Simulation summary

formula	space group	theory	result
Mg₃Al	Pm3̄m, #221	r2SCAN+rVV10	adhesion energy per unit area on Al(111) calculated with r2SCAN+rVV10 1.49 J/m^2; interface energy with Al(111) (r2SCAN+rVV10) 0.31 J/m^2; adhesion-to-cohesion ratio for contact with aluminum (111) at the r²SCAN-rVV10 level 0.68
Sc₄Al₂O	I4/mmm, #139	r2SCAN+rVV10	adhesion energy per unit area on Al(111) calculated with r2SCAN+rVV10 2.11 J/m^2; interface energy with Al(111) (r2SCAN+rVV10) -0.08 J/m^2; adhesion-to-cohesion ratio for contact with aluminum (111) at the r²SCAN-rVV10 level 0.963
Y4NiGe8	Pmm2	r2SCAN+rVV10	adhesion energy per unit area on Al(111) calculated with r2SCAN+rVV10 1.75 J/m^2; adhesion-to-cohesion ratio for contact with aluminum (111) at the r²SCAN-rVV10 level 0.798
LaMg₆Ge₂	P4/mmm, #123	r2SCAN+rVV10	adhesion energy per unit area on Al(111) calculated with r2SCAN+rVV10 1.39 J/m^2; adhesion-to-cohesion ratio for contact with aluminum (111) at the r²SCAN-rVV10 level 0.636
Sc4Ga2O	I4/mmm	r2SCAN+rVV10	adhesion energy per unit area on Al(111) calculated with r2SCAN+rVV10 2.01 J/m^2; interface energy with Al(111) (r2SCAN+rVV10) 0.20 J/m^2; adhesion-to-cohesion ratio for contact with aluminum (111) at the r²SCAN-rVV10 level 0.917
Er₃AlC	Pm3̄m, #221	r2SCAN+rVV10	adhesion energy per unit area on Al(111) calculated with r2SCAN+rVV10 2.36 J/m^2; adhesion-to-cohesion ratio for contact with aluminum (111) at the r²SCAN-rVV10 level 1.075